Computed values

When Ru on Mg's site in MgZn3Se4 [P-43m] (an ordered alloy) is calculated with r²SCAN (remark: this charge state isn't settled), the distance from the Ru atom to its nearest neighbour, Se (charge 0) is 2.53 Å and the displacement of the Ru atom from the lattice site (charge 0) is 0.00 Å.

When Ru substituting for Sb (Ru_{Sb}) in orthorhombic Sb2Se3 (4c Wyckoff site, 5 Se neighbors, mean distance 2.84 Å) is calculated with DD-RSH-CAM (remark: this charge state isn't settled), the distance from the Ru atom to its nearest neighbour, Se (charge +2) is 2.29 Å, the displacement of the Ru atom from the lattice site (charge +2) is 0.48 Å, the distance from the Ru atom to its nearest neighbour, Se (charge +1) is 2.34 Å, the displacement of the Ru atom from the lattice site (charge +1) is 0.35 Å, the distance from the Ru atom to its nearest neighbour, Se (charge 0) is 2.39 Å and the displacement of the Ru atom from the lattice site (charge 0) is 0.27 Å.